Computed values

When Sb2OSe2 (P4/nmm) is calculated with r2SCAN+D4, the magnetic moment per atom is 0.0 Bohr magnetons per atom.
We ran r2SCAN+rVV10 on Cs2SnAs2 (Ibam) and found that its magnetic moment per atom is 0.0 Bohr magnetons per atom.
When Tm2CoSi2 (C2/m) is calculated with r2SCAN meta-GGA (remark: 4f moments left out), the magnetic moment per atom is 0.2 Bohr magnetons per atom.
We ran r2SCAN meta-GGA on Sc5Rh2Al4 (Pbam) and found that its magnetic moment per atom is 0.0 Bohr magnetons per atom.
When Mn2Ni (Immm) is calculated with r2SCAN+rVV10, the magnetic moment per atom is 0.0 Bohr magnetons per atom.
When Ta6W (R-3) is calculated with r2SCAN+rVV10, the magnetic moment per atom is 0.0 Bohr magnetons per atom.
When MoAl31Sb8As24 (Cm) is calculated with HSEsol (remark: the magnetic order is undecided), the magnetic moment per atom is 0.0 Bohr magnetons per atom.
When BaZnBiSb (I4/mmm) is calculated with r2SCAN+rVV10, the magnetic moment per atom is 0.0 Bohr magnetons per atom.
We ran r2SCAN+rVV10 on BaAl4Se7 (Pc) and found that its magnetic moment per atom is 0.0 Bohr magnetons per atom.
We ran r2SCAN meta-GGA on Ca2Rh2Zn (Immm) and found that its magnetic moment per atom is 0.0 Bohr magnetons per atom.
We ran r2SCAN+rVV10 on Nd2AgSe (Cmcm) (remark: 4f moments left out) and found that its magnetic moment per atom is 0.0 Bohr magnetons per atom.
We ran r2SCAN+rVV10 on PdSnS (P213) and found that its magnetic moment per atom is 0.0 Bohr magnetons per atom.
We ran r2SCAN meta-GGA on PdSc7B24O48 (P1) (remark: the magnetic order is undecided) and found that its magnetic moment per atom is 0.0 Bohr magnetons per atom.
We ran HSE06+D3 on δ-gallium selenide and found that its magnetic moment per atom is 0.0 Bohr magnetons per atom.
We ran rev-vdW-DF2 on Rb3PSe4 (I-43m) and found that its magnetic moment per atom is 0.0 Bohr magnetons per atom.
When Hf3BN2 (Cmcm) is calculated with r2SCAN meta-GGA, the magnetic moment per atom is 0.0 Bohr magnetons per atom.
When Y6BiSe4 (Cmcm) is calculated with r2SCAN+rVV10, the magnetic moment per atom is 0.0 Bohr magnetons per atom.
We ran r2SCAN meta-GGA on Y2GeS (I41/amd) and found that its magnetic moment per atom is 0.0 Bohr magnetons per atom.
We ran r2SCAN+rVV10 on Li9SrPd3 (C2/m) and found that its magnetic moment per atom is 0.0 Bohr magnetons per atom.
When Hf3Tc2Pd (P4/mmm) is calculated with GGA-PBEsol, the magnetic moment per atom is 0.0 Bohr magnetons per atom.
We ran r2SCAN meta-GGA on InAlTe2 (I4/mcm) and found that its magnetic moment per atom is 0.0 Bohr magnetons per atom.
We ran r2SCAN+rVV10 on TlIn3S5 (C2/m) and found that its magnetic moment per atom is 0.0 Bohr magnetons per atom.
We ran r2SCAN meta-GGA on zinc-blende gallium arsenide and found that its magnetic moment per atom is 0.0 Bohr magnetons per atom.
When Cu7AuIn8Te16 (I-4) is calculated with HSEsol, the magnetic moment per atom is 0.0 Bohr magnetons per atom.
We ran r2SCAN+rVV10 on MgPt7Si2 (I4/mmm) and found that its magnetic moment per atom is 0.0 Bohr magnetons per atom.
We ran r2SCAN+rVV10 on Zn2InBi5 (Cm) and found that its magnetic moment per atom is 0.0 Bohr magnetons per atom.
We ran r2SCAN meta-GGA on SrSbO3 (P21/c) and found that its magnetic moment per atom is 0.0 Bohr magnetons per atom.
When K2CdO2 (Pbcn) is calculated with r2SCAN+rVV10, the magnetic moment per atom is 0.0 Bohr magnetons per atom.
When PbMg8Cd7O16 (P-1) is calculated with r2SCANh, the magnetic moment per atom is 0.0 Bohr magnetons per atom.
We ran r2SCAN meta-GGA on Sc24CrSe24S23 (P1) (remark: the magnetic order is undecided) and found that its magnetic moment per atom is 0.1 Bohr magnetons per atom.
We ran r2SCAN meta-GGA on LaY7O12 (C2/c) and found that its magnetic moment per atom is 0.0 Bohr magnetons per atom.
We ran r2SCAN+rVV10 on CrB-type niobium monoboride and found that its magnetic moment per atom is 0.0 Bohr magnetons per atom.